Computed values

| Crystal | Case | Functional | Remark | Result |
|---|---|---|---|---|
| amorphous SiO$_{2}$ with 4.1×10¹⁴ OH/cm² | reaction O-[C3H9Si]* + Cu(hfac)2 → O-Cu(hfac)* + [C3H9Si]hfac (Cu(hfac)2 = bis(hexafluoroacetylacetonato)copper) at a full inhibitor layer of (dimethylamino)trimethylsilane (bound by SiMe3(NMe2) + H* → SiC3H9* + C2H7N; 2.8 per nm²), 1.45 nm² cell | HSE06-D3(BJ)//r²SCAN+rVV10 | not checked against measurements; crowded by its periodic images; one patch of a glass that a learned potential made; the slab has a lower form | E$_{a}$ from the adsorbed state 2.85 eV |
| native-oxide model for ruthenium consisting of a disordered RuO$_{2}$ layer on Ru(0001) with 3.8 OH per square nanometre | reaction RuCp2 → Ru(C5H5)* + C5H5* (RuCp2 = bis(cyclopentadienyl)ruthenium), 1.57 nm² cell | optB88-vdW//r²SCAN+rVV10 | r2SCAN+rVV10 missed its lab check on barriers; a lower path may exist; a structure isn't fully relaxed; its electronic state is in doubt; one patch of a glass that a learned potential made; the saddle may be that of another motion | E$_{a}$ from the adsorbed state 1.47 eV; energy of the transition state with respect to the separated reactants 0.35 eV |
| NH$_{2}$/NH-terminated amorphous Si$_{3}$N$_{4}$ (4.3 NH$_{2}$/nm², 4.3 NH/nm²) | reaction Ru(acac)2(CO)2 → RuC12H14O6* (in which the surface's Si-N bond parts; Ru(acac)2(CO)2 = bis(acetylacetonato)dicarbonylruthenium), 2.33 nm² cell | HSE06-D3(BJ)//r²SCAN+rVV10 | r2SCAN+rVV10 missed its lab check on barriers; its edge-sharing tetrahedra may be unusually reactive; one patch of a glass that a learned potential made; the slab has a lower form | E$_{a}$ from the adsorbed state 1.39 eV; energy of the transition state with respect to the separated reactants 0.24 eV |
| amine-functionalized monoclinic HfO$_{2}$(001) bearing 3.8 bridging NH$_{2}$ and 3.8 bridging OH groups per square nanometer | reaction N-H* + HfCl4 → N-HfCl3* + HCl, 1.06 nm² cell | r²SCAN+rVV10 | this method missed its lab check on barriers; the slab has a lower form | E$_{a}$ from the adsorbed state 1.44 eV; energy of the transition state with respect to the separated reactants -0.95 eV |
| pristine TiN(100) | reaction C2H5S* → C2H5* + S* at a full inhibitor layer of diethyl sulfide (bound by Et2S → C2H5S* + C2H5*; 2.2 per nm²), 1.78 nm² cell | RPBE//r²SCAN+rVV10 | r2SCAN+rVV10 missed its lab check on layers' densities and losses; the reference surface relaxed to a lower form | energy barrier 1.80 eV |
| Si(110):H with one Si–H bond per top-layer atom | reaction Si-H* + Ge2H6 → Si-GeH2(GeH3)* + H2, 1.25 nm² cell | ωB97M-V//r²SCAN+rVV10 | r2SCAN+rVV10 missed its lab check on barriers; a lower path may exist | E$_{a}$ from the adsorbed state 2.97 eV; energy of the transition state with respect to the separated reactants 2.65 eV |
| bare (100)-oriented Ge surface reconstructed into a p(2×2) pattern of tilted dimers | reaction Si3H8 → SiH2(SiH3)* + SiH3*, 1.28 nm² cell | optB88-vdW//r²SCAN+rVV10 | r2SCAN+rVV10 missed its lab check on barriers; a lower path may exist | E$_{a}$ from the adsorbed state 0.93 eV; energy of the transition state with respect to the separated reactants 0.25 eV |
| bare Ru(0001) slab | reaction CH3O3S* + H2O → MeSO3H + OH* at a full inhibitor layer of methanesulfonic acid (bound by MeSO3H → CH3SO3* + ½ H2; 5.7 per nm²), 1.57 nm² cell | r²SCAN+rVV10 | this method missed its lab check on layers' densities and losses; the reference surface relaxed to a lower form; the top comes before the co-reactant splits | E$_{a}$ from the adsorbed state 2.32 eV; energy of the transition state with respect to the separated reactants 1.80 eV |
| bare W(110) slab | reaction C6H5S* + H2 → PhSH + H* at a full inhibitor layer of benzenethiol (bound by PhSH → C6H5S* + ½ H2; 2.0 per nm²), 1.48 nm² cell | RPBE//r²SCAN+rVV10 | r2SCAN+rVV10 missed its lab check on layers' densities and losses; a lower path may exist; the products lie above the transition state | E$_{a}$ from the adsorbed state 1.04 eV; energy of the transition state with respect to the separated reactants 1.08 eV; maximum activation energy from any minimum along the reaction path 1.82 eV |
| amorphous Al$_{2}$O$_{3}$ with 7.2×10¹⁴ OH/cm² | reaction ZnEt2 → ZnEt* + Et* (ZnEt2 = diethylzinc), 1.11 nm² cell | rev-vdW-DF2//r²SCAN+rVV10 | r2SCAN+rVV10 missed its lab check on barriers; an approximate top, which may be no true saddle; one patch of a glass that a learned potential made; other bonds change too; the slab has a lower form | E$_{a}$ from the adsorbed state 1.12 eV; energy of the transition state with respect to the separated reactants 0.27 eV |
| a-WO$_{3}$ with 4.1 OH/nm² (W native oxide model) | reaction O-H* + Ru(chd)(CO)3 → O-Ru(CO)3(chd·H)* (Ru(chd)(CO)3 = tricarbonyl(1,3-cyclohexadiene)ruthenium), 1.46 nm² cell | rev-vdW-DF2//r²SCAN+rVV10 | r2SCAN+rVV10 missed its lab check on barriers; a higher saddle may lie on the way; one patch of a glass that a learned potential made | E$_{a}$ from the adsorbed state 0.72 eV; energy of the transition state with respect to the separated reactants 0.08 eV |
| Mo native oxide, modeled as a-MoO$_{3}$ with 4.1 OH/nm² | reaction Mo(C6H6)2 → C12H11Mo* + H* (by C-H scission, and then H2O leaves to the gas, taking the surface's OH with it), 1.46 nm² cell | rev-vdW-DF2//r²SCAN+rVV10 | r2SCAN+rVV10 missed its lab check on barriers; a higher saddle may lie on the way; a lower path may exist; a structure isn't fully relaxed; its electronic state is in doubt; one patch of a glass that a learned potential made; other bonds change too; the path was followed in a higher electronic state | E$_{a}$ from the adsorbed state 1.34 eV; energy of the transition state with respect to the separated reactants -0.71 eV |